the reaction CH2C(C)CH* → CH2CC* + CH* on Ru(0001) was studied in r2SCAN+rVV10//rev-vdW-DF2 (remark: not checked against measurements), where its reaction energy (each species adsorbed separately) equals -0.60 eV.
Within rev-vdW-DF2, NH2* + O* → NH* + OH* on Mo(321) (remark: not checked against measurements) is found to have a reaction energy (each species adsorbed separately) of 0.38 eV.